Simulation summary

formula; case; method; surface formation energy [J/m^2]
rock-salt strontium oxide; (110) surface, 9.1 Å film; DFT (PBEsol); 1.3